We ran PBE linear response, Monte Carlo on α-manganese monoarsenide (transition: Curie) and found that its Curie temperature by linear response is 576 K. Experiment gives it a Curie temperature of 317 K (NiAs type (B8_1), first-order transition, on heating).